Calculated properties

Ni3Al on β-Ga2O3(010)
functional: r2SCAN with HSE06 band edges
remark: this method failed its lab check
electron barrier: 0.41 eV
hole barrier: 3.78 eV

F-43m AlP(100) on P4/nmm WO3(001)
functional: r2SCAN+rVV10
work of separation: 1.90 J/m²
shortest distance across: 1.87 Å
interface dipole: 0.45 eV

ZrNi2Si2 on Ge(111)
functional: DFT-r2SCAN
interface energy: 1.01 J/m²

film of cubic BaO (100) on trigonal SrMg2As2 (0001)
functional: r2SCAN+rVV10
work of separation: 1.00 J/m²
shortest distance across: 1.97 Å
interface dipole: -2.35 eV

TiAl deposited on BAs (110)
functional: r2SCAN with HSE06 band edges
remark: this method failed a lab check: a barrier's change between two contacts on one III–V crystal; this method failed a lab check: a barrier's change between two nitrides or other such compounds on Si or Ge
electron barrier: 0.96 eV
hole barrier: 0.80 eV

cubic GaP (100) covered by cubic ZnS (100), coincidence cell 2
functional: r2SCAN+rVV10
remark: this method missed its lab check
conduction offset (film less substrate): 0.44 eV

bilayer NbOBr2
functional: r2SCAN+rVV10
remark: this method failed a lab check: normal stiffness
normal stiffness: 40.7 GPa/nm

Hf-ended HfB2 (0001) (aluminium diboride type)–K (110) interface
functional: r2SCAN+rVV10
work of separation: 1.15 J/m²
work of adhesion (at most twice the metal's surface energy): 0.26 J/m²
contact angle: 0 degrees
spacing: 3.41 Å

Ama2 Sr2SnS4(100) on Fm-3m PbSe(110)
functional: r2SCAN+rVV10 with HSE06 band edges
valence offset (film less substrate): -1.87 eV

interface of β-In0.25Al0.75GaO3 with β-Ga1.75Al0.25O3, pseudomorphic on β-Ga2O3(001)
functional: a dielectric-dependent hybrid + spin-orbit coupling
electron barrier from the first layer into the second: -0.255 eV
theoretical first layer's gap: 5.496 eV
theoretical second layer's gap: 5.231 eV

film of cubic HoMg (100) on cubic ZrOS (100)
functional: r2SCAN+rVV10
remark: this method failed a lab check: work of separation
work of separation: 2.70 J/m²

P4/mcc NbTe4(100) on Pm-3m LaPd3(100)
functional: r2SCAN+rVV10
work of separation: 1.87 J/m²
shortest distance across: 2.59 Å
contact potential: 0.11 eV